amorphous InGaZnO4, Zn atom (neighbours O at 1.93, 1.95, 1.97 and 2.11 Å; nearest metal Ga at 2.87 Å; 2.52 Å from the defect) at interstitial H (charge +1; as a hydroxyl; nearest metals Zn at 2.5 Å, Zn at 2.5 Å, In at 2.6 Å, In at 2.8 Å and In at 3.1 Å) | LAK on r²SCAN geometries (remark: such values missed their lab check; a learned potential made the glass; includes a lasting rearrangement of the glass; the sign means little, as η is near 1) | C_Q(⁶⁷Zn) 20.6 MHz | asymmetry parameter of the nuclear quadrupole interaction 0.86
bixbyite In2O3 [Ia-3], C on O's site, charge +4, C relaxed off the site, like an interstitial beside a vacancy, no free-carrier scattering, 1e20 defects/cm³ | r²SCAN + T-matrix and Boltzmann transport (remark: this method missed its lab check on dopants that give free carriers; the defect's scattering is probably a little low; the change in the bonds probably reaches beyond the atoms calculated; rough, as an atom is too loosely held to be harmonic) | mean defect scattering rate of 0.5 THz phonons 0.33 ns⁻¹ | mean defect scattering rate of 1 THz phonons 5.5 ns⁻¹ | mean defect scattering rate of 1.5 THz phonons 31 ns⁻¹ | mean defect scattering rate of 2 THz phonons 110 ns⁻¹ | mean defect scattering rate of 3 THz phonons 170 ns⁻¹ | mean defect scattering rate of 4 THz phonons 150 ns⁻¹
o-ZrO2 (Pca2₁, polar), σ_ij = 0 for all components | r²SCAN+rVV10 (remark: not checked against measurements) | mean high-frequency relative permittivity 5.06
NH2O⁻-induced Si–O bond scission in Si(OSiH3)2(CH3)–OSiH3 (low-k OSG cluster model) in aqueous solution, microsolvated by 3 extra waters, 1 mol/L etchant, associative route | r²SCAN-D4/SMD//B3LYP-D4 (remark: this method missed its lab check) | ΔG(separated reactants → reactant complex) at 25 °C 32.4 kJ mol⁻¹ | free energy of the Si–O bond-forming transition state TS1 relative to the isolated reactants at 25 °C 39.6 kJ mol⁻¹ | ΔG(INT) vs. separated reactants (adduct, 25 °C) 10.1 kJ mol⁻¹ | ΔG of TS2 vs. separated reactants (Si–O cleavage, 25 °C) 47.8 kJ mol⁻¹ | product-complex free energy at 25 °C, referenced to the free reactants 11.5 kJ mol⁻¹
surface reaction RhF2(ads) + H(ads) → RhF(ads) + HF(ads) on Al/Rh-terminated RhAl(110) | RPBE//rev-vdW-DF2 (remark: only an estimate, as no saddle converged; further bonds break past the saddle) | energy barrier measured from the isolated adsorbed reactants 1.38 eV
polar orthorhombic (Pca21) Hf0.5Zr0.5O2 with Si on 3.12% of the cation sites and uncompensated vacancies on 1.56% of the O sites, stress-free, one quasi-random Zr16Hf15SiO63 cell, uniform polarization reversal through the tetragonal structure | r²SCAN+rVV10 | mean anion shift relative to the cation sublattice 0.522 Å | average dynamical charge per anion along the switching path -2.01 e
aqueous deprotonation with ligand loss [Zn(HO2)(H2O)5]⁺ → [Zn(HO2)(OH)(H2O)3] + H2O + H⁺, ligand, in any protonation state: peroxide | PBE0-D3(BJ)/SMD//B3LYP-D4 with no outer waters and a literature proton hydration energy (remark: the same calculation in ωB97M-V/SMD missed its lab check; the method's mean absolute error on like measurements is 4.1 log units) | pKa (25 °C) 9.2
Si(111), with one H on each top Si atom, etch step (*Si)2Si(OH)2 + H2O(g) → (*Si)Si(OH)3 + *SiH (H2O breaking the Si-Si back bond; once the site has reacted with 1 H2O), 1.15 nm² cell | HSE06-D3(BJ)//r²SCAN+rVV10 with a CCSD(T) cluster correction (remark: not checked against measurements) | binding energy of the reactant to the surface (negative if bound) -0.42 eV | product energy relative to the separated reactants -0.72 eV
a-In–Ga–Zn–O with cation ratio In:Ga:Zn = 2:2:1, In atom (neighbours O at 2.13, 2.21, 2.23, 2.26 and 2.31 Å; H at 1.82 Å; nearest metal In at 3.06 Å; 1.82 Å from the defect) at interstitial H (charge -1; as H on metal; nearest metals In at 1.8 Å, In at 2.1 Å, Ga at 3.3 Å, Zn at 3.4 Å and In at 3.6 Å) | HSE06 ΔSCF on r²SCAN geometries (remark: not checked against measurements; a learned potential made the glass; usually not the lowest form at this charge; without the cell's charged background, about 0.2 eV higher per unit of positive charge) | ΔBE(In 3d) relative to the In mean in the defect-free film -0.22 eV
gallium(III) nitride, substitutional Fe impurity at the Ga site, N↑ − N↓ equivalent to 5 μB at q = 0 and 4 μB at q = -1 | hybrid DFT (HSE06) (remark: this level is far from its measurements) | offset ΔQ of the potential energy curve minima for charge states 0 and -1 0.88 amu^½ Å | largest shift in atomic position between the relaxed 0 and -1 charge states 0.08 Å
conversion of adsorbed WOF4 and adsorbed SiCl3 into adsorbed WOF3 and adsorbed SiCl3F on Si-terminated tetragonal WSi2(112) | rev-vdW-DF2 (remark: this method puts whole depositions too far uphill) | reaction energy at infinite separation of the adsorbed species -1.12 eV
isolated Ru adatom on Cu(111) with 25% Co in the top layer | transition-state theory on RPBE with PBEsol's prefactor (remark: not checked against measurements; the added element's arrangement is assumed; the prefactor is assumed, and may be tenfold off) | rate constant k_ex(25 °C) per path for exchange with a surface atom 1.4e-05 s⁻¹ | rate constant k_ex(100 °C) per path for exchange with a surface atom 0.036 s⁻¹ | rate constant k_ex(250 °C) per path for exchange with a surface atom 290 s⁻¹ | rate constant k_ex(400 °C) per path for exchange with a surface atom 42000 s⁻¹
Si–O bond cleavage in Si(OH)3-OH by H2O in the aqueous phase, 3 additional explicit water molecules, pure water, associative mechanism | DLPNO-CCSD(T)/CBS//B3LYP-D4 plus ωB97M-V/SMD solvation (remark: this method missed its lab check; in ωB97M-V/SMD it lies below a neighboring minimum, so is no barrier from that side) | free energy of the Si–O bond-forming transition state TS1 relative to the isolated reactants at 25 °C 58.9 kJ mol⁻¹ | Gibbs free energy change from the isolated reactants to the second transition state (involving 2 H transfers) at 25 °C 101.0 kJ mol⁻¹ | ΔG‡ of TS3 (step with 2 H transfers) with respect to the separated reactants at 25 °C 101.2 kJ mol⁻¹
gas-phase dissociation B(vinyl)3 → B(vinyl)2 + C2H3 | r²SCAN-D4//ωB97X-D3(BJ) (remark: not checked against measurements) | energy required to break the bond at T = 0 K 4.04 eV
gas-phase reaction Co(CO)2(NO)(NMe3) → Co(CO)2(NO) + NMe3 | a collision-limit estimate on PBE0-D3(BJ) (remark: not checked against measurements) | upper bound on log10(k∞/s⁻¹) at 200 °C 7.5 | upper bound on log10(k∞/s⁻¹) at 300 °C 9.5 | upper bound on log10(k∞/s⁻¹) at 400 °C 10.9
tungsten semicarbide [No. 162], substitutional Al impurity at the W site, element-rich limits at μ_i = μ_i(pure element) or where a vacancy formation energy reaches zero, other compounds neglected | DFT (r2SCAN) (remark: not checked against measurements) | E_sol(Al), W-rich, μ_Al = E_bulk(Al) 0.09 eV | E_sol(Al), C-rich, μ_Al = E_bulk(Al) 0.05 eV